Formula	Case	Theory	Remark	Oxygen-17 quadrupolar coupling C_Q [MHz]
low-density amorphous InGaZnO4 (5.24 g/cm³)	O atom (bonded to 1 In and 2 Ga; 3.34 Å from the defect) at an O vacancy (charge 0; the missing O was bonded to 2 Ga and 1 Zn; nearest metals Zn at 1.5 Å, Ga at 1.5 Å, Ga at 2.6 Å, In at 3.3 Å and In at 3.8 Å)	LAK on r²SCAN geometries	such values missed their lab check; a learned potential made the glass; includes a lasting rearrangement of the glass	3.53